DFT results

Compound, Symmetry, Case, Method, Hole effective mass m_h* harmonically averaged over directions [m_e]
C4H6Cl10Si4, P-1, pressure: 8 GPa, DFT (LDA), 1.557